Compound  Symmetry  Theory  Magnitude of the Ni spin magnetic moment with spin-orbit coupling [μ_B]
Ti₂NiPt₂CuAl₂  P4̄m2  DFT (r2SCAN)  0.37